[DFT (PBEsol)] Sc4Al3N7 (Cm): electron effective mass = 0.34 m_e